MgLaSn (P4/nmm); r²SCAN; c-axis resistivity scaling figure of merit (ρ_0λ) 31.77 10⁻¹⁶ Ω m²
GeSi2 (I-4m2), -1.2% uniaxial strain along [001]; PBEsol on HSE06 bands+SOC (remark: doubtful); orientation-averaged electron mobility at 300 K 1903 cm2/V·s; electron mobility along the stress direction at 300 K 376.9 cm2/V·s; average electron mobility perpendicular to the stress at 300 K 2667 cm2/V·s
Sn2TaSe4Te2 (P3m1); LDA (VWN); mean density of states in a window of roughly ±0.2 eV centred on E_F 0.412 states/eV per atom
Pt-Ga compound Pt8Ga (I4/mmm); GGA-PBEsol; mean atomic volume 14.9 Å³/atom
Cs2MnF5 (cesium manganese fluoride) (P4/mmm); HISS; net magnetization 0.00 μB/atom
alpha-AuO2F6, external pressure of 4 GPa; rev-vdW-DF2; net magnetization 0.11 μB/atom
PdCuGa2 (Fm-3m); AM05; mean atomic volume 13.7 Å³/atom
Au-Cu compound AuCu (P-6m2); mBEEF; mean density of states in a window of roughly ±0.2 eV centred on E_F 0.283 states/eV per atom; average Fermi velocity 11.66 10⁵ m/s
MoSi4C5 (P3m1); r²SCAN; unit-cell parameter a 3.096 Å; length of lattice vector c 13.10 Å; density 4.100 g/cm3; average distance from each atom to its closest neighbor 1.900 Å
infinite-layer SrCuO2 (P4/mmm), ε_biax = -1.6% in the (001) plane; LDA (VWN); mean density of states in a window of roughly ±0.2 eV centred on E_F 0.170 states/eV per atom; average Fermi velocity 6.971 10⁵ m/s
MgAu2Sn (P4/mmm); r²SCAN (remark: without LO-TO splitting); ω_max(Γ) 201 cm^-1
Ti-Nb-Co compound Ti4NbCo (P4/mmm), strained +2.25% in shear between [001] and [100]; r²SCAN; net magnetization 0.09 μB/atom